Calculated properties

Q: What does r²SCAN give for a (011)-oriented surface of potassium metazirconate (K2ZrO3) (Pnma)?
A: The ionisation energy is 3.75 eV.

In the lab, ZnS (phase not stated) shows an ionisation energy of 7.6 eV.
Q: What does r2SCAN+rVV10 give for the hexagonal zinc(II) sulfide(10-10) surface?
A: The ionisation energy is 6.24 eV.

Task: estimate the r²SCAN result for the NaYI4(100) surface (P2/m).
Answer: ionisation energy 6.73 eV

Task: estimate the r²SCAN result for a (001)-oriented surface of barium digermanate (BaGe2O5) (Cmce).
Answer: ionisation energy 5.02 eV

Task: estimate the r2SCAN+rVV10 result for the K2AuSb(100) surface (Cmcm).
Answer: ionisation energy 2.01 eV

Task: estimate the r2SCAN+U result for the (10-14) surface of BiFe(BO3)2 (R-3).
Answer: ionisation energy 6.48 eV

Q: What does r²SCAN give for the (110) surface of Tl2ZnSnSe4 (I-42m)?
A: The ionisation energy is 4.77 eV.

Q: What does r2SCAN+U give for the (010) surface of KFeF4 (Cmcm)?
A: The ionisation energy is 6.82 eV.

Task: estimate the r2SCAN+rVV10 result for a (010)-oriented surface of silver(I) tricyanomethanide (AgC4N3) (Ima2).
Answer: ionisation energy 6.19 eV

Q: What does r²SCAN give for the Sr2LaBiO6(11-3) surface (P21/c)?
A: The ionisation energy is 5.00 eV.

Q: What does r²SCAN give for the (11-20) surface of Ba4IrO6 (R-3c)?
A: The ionisation energy is 2.00 eV.

Task: estimate the r²SCAN result for the (11-20) surface of CdInPSe (R3m).
Answer: ionisation energy 5.69 eV

Task: estimate the r²SCAN result for the Mg26CdSe27(100) surface (Fm-3m).
Answer: ionisation energy 5.51 eV

Q: What does r²SCAN give for the garnet-type Ca3In2Ge3O12(110) surface?
A: The ionisation energy is 5.81 eV.

Task: estimate the r²SCAN result for the BaHf4N6(130) surface (Cmcm).
Answer: ionisation energy 3.28 eV

Q: What does r2SCAN+rVV10 give for the (110) surface of chalcopyrite CuGaTe2 (I-42d)?
A: The ionisation energy is 4.89 eV.